First-principles data

Q: What does TM give for Au2GaNb (space group Cmmm)?
A: The average DOS within approximately ±0.4 eV of the Fermi level is 0.541 states/eV per atom.